compound  case  theory  remark  result  experiment
Fm-3m Pt(111) on C2/c Y2SiO5(11-1)  -  r2SCAN+rVV10  -  shortest distance across 2.05 Å; interface dipole 1.70 eV  -
ScSb/6H-SiC(000-1)  -  r2SCAN with HSE06 band edges  this method failed its lab check  electron barrier 0.66 eV; hole barrier 2.25 eV  -
BeSe(110) (F-43m)/B(01-12) (R-3m)  -  r2SCAN+rVV10 with HSE06 band edges  -  valence offset (film less substrate) -1.40 eV; conduction offset (film less substrate) -0.12 eV  -
crystalline WZr/Al2O3 interface, with 2 O/nm² at the interface  -  r²SCAN  a learned potential made the glass  work function of the parted electrode 3.861 eV; unrelaxed work of separation 3.141 J/m²  -
InxGa1−xAs (x = 0.3125)–InxAl1−xAs (x = 0.375) heterointerface, pseudomorphic on InP(001)  -  HSE06 with spin–orbit coupling  -  electron barrier from the first layer into the second 0.660 eV; hole barrier from the first layer into the second 0.362 eV; computed first layer's gap 0.589 eV; computed second layer's gap 1.611 eV  -
Zr5Si3/Si(111)  -  r²SCAN  -  interface energy 0.99 J/m²  -
InAs(110) (F-43m)/HfPdSn(110) (F-43m) stack  -  r2SCAN+rVV10  -  work of separation 2.18 J/m²; shortest distance across 2.57 Å; interface dipole 0.00 eV  -
Hg0.1875Mg0.8125Se0.75Te0.25–CdSe heterointerface, pseudomorphic on GaSb(001)  -  HSE06 with spin–orbit coupling  -  electron barrier from the first layer into the second -0.669 eV; hole barrier from the first layer into the second -0.034 eV; computed first layer's gap 2.091 eV; computed second layer's gap 1.388 eV  -
In0.1875Al0.75Ga0.0625N–AlxGa1−xN (x = 0.3125) heterointerface, pseudomorphic on In0.0625Al0.9375N(0001)  -  HSE06 with spin–orbit coupling  this method failed a lab check: barrier for holes  hole barrier from the first layer into the second -0.208 eV  -
largely disordered LaW/Al2O3 interface, with 7 O/nm² at the interface  -  r²SCAN  a learned potential made the glass  work function of the parted electrode 2.635 eV  -
Ta3Ni/Al2O3 interface  -  r2SCAN with HSE06 band edges  a learned potential made the glass; doubtful  hole barrier 4.342 eV  -
Sb in place of Si at the interface of CoSi2(110) on Si(110)  1.59×10¹⁴ per cm²  r²SCAN  an idealized interface; this method failed its lab check  electron barrier 0.21 eV; hole barrier 0.57 eV  -
GaN with an Y0.9Si0.1O1.55 overlayer  -  dielectric-dependent PBE0  a learned potential made the glass  computed insulator gap 6.024 eV  -
Sc/GaAs(100)  -  r2SCAN with HSE06 band edges  this method failed a lab check: a barrier's change between two contacts on one III–V crystal; this method failed a lab check: a barrier's change between two nitrides or other such compounds on Si or Ge  electron barrier -0.01 eV; hole barrier 1.23 eV  Sc on GaAs: Schottky barrier for electrons 0.71 eV (film, 1e+16 carriers per cm³, MOCVD-grown GaAs, metal deposited in UHV, I-V)
Gd2Sn2O7(110) (Fd-3m)/MgTe2(110) (Pa-3)  -  r2SCAN+rVV10 with HSE06 band edges  4f levels left out  valence offset (film less substrate) -1.88 eV; conduction offset (film less substrate) 0.93 eV  -
F-43m InSb(110) on P-4m2 HgCdTe2(112) [zincblende (110)], fit 3  -  r2SCAN+rVV10 with dielectric-dependent hybrid r2SCAN band edges  not checked against measurements  valence offset (film less substrate) 0.43 eV; conduction offset (film less substrate) 0.00 eV  -